DFT results

| formula | space group | theory | remark | result |
|---|---|---|---|---|
| Co2MnAl | Fm-3m | r²SCAN | - | dominant Raman mode frequency 247 1/cm |
| Y6UO12 (yttrium uranium oxide) | #148 | r²SCAN | - | maximum polar-mode LO frequency ωLO 670 1/cm |
| ZnHfN2 (zinc hafnium nitride) | #156 | r²SCAN | - | no 2.812; refractive index nc (E ∥ c) 2.565 |
| TaTe4 (tantalum telluride) | #124 | r2SCAN+SOC | The undoped crystal's own electrons and holes change the coefficient by 10 μV/K or more up to 10²¹ per cm³ at 300 K, up to 10²¹ at 600 K and up to 10²¹ at 900 K, and the second set's often at heavier doping and lower temperature too. Those values, of which some even have their sign reversed, hang on the overlap, and on giving electrons and holes the same relaxation time. r2SCAN can close a real gap. HSE06 gives these bands no gap | relaxation-time-normalized electrical conductivity of the undoped crystal at 300 K 110 ×10¹⁸ per Ω m s; relaxation-time-normalized electrical conductivity of the undoped crystal at 600 K 110 ×10¹⁸ per Ω m s; relaxation-time-normalized electrical conductivity of the undoped crystal at 900 K 110 ×10¹⁸ per Ω m s |